Simulation summary

crystal; symmetry; system; theory; result
IrPt4Ni7; P-3m1; Ni-site Co (site 1 of 4), 3.57% Co-doped; r2SCAN; "density of states within about 0.4 eV of the Fermi level 0.950 states/eV per atom; spin polarisation near the Fermi level -52.28 %; net spin moment of the cell 27.86 μB; largest spin moment on one atom 2.085 μB"
Sc6PtCu5; Cmmm; neutral H interstitial, 36-atom cell; PBEsol; density of states within about 0.4 eV of the Fermi level 0.738 states/eV per atom
Hf2ZrNi; Pnma; -; BEEF-vdW; density of states within about 0.4 eV of the Fermi level 1.053 states/eV per atom
In4PAs3; R-3m; neutral P vacancy, supercell size: 32 atoms; HSE06; density of states within about 0.4 eV of the Fermi level 0.322 states/eV per atom